First-principles data

- Sr3AsP in R3c: diffusion Monte Carlo on cohesion (with LDA's fixed nodes, against r2SCAN) diffusion Monte Carlo correction to the cohesive energy -0.18 eV per atom
- La2BiS in R-3m: DFT (r2SCAN) net spin moment 0.00 μB/atom
- Co4Sn5 in P4/mmm: DFT (r2SCAN) mean atomic volume 18.6 Å³ per atom
- MgHfPt2Sb2 in R3m: r2SCAN+rVV10 mean atomic volume 21.0 Å³ per atom